DFT-PBE gives La2ScInO6 [P2_1/c] (+3.38% shear strain between [010] and [001]) a mean nearest-neighbour distance of 2.188 Å, a minimum first-shell coordination distance d_min of La of 2.377 Å and a longest La–neighbour distance in the first coordination sphere of 3.056 Å.
DFT-PBEsol predicts that Ba2Hf2As3Br3 [P-6m2] (on the lattice of Ba2Hf2P3Br3) has a mean nearest-neighbour distance of 2.836 Å and a mean As-site bond distance (CN = 2) of 2.628 Å.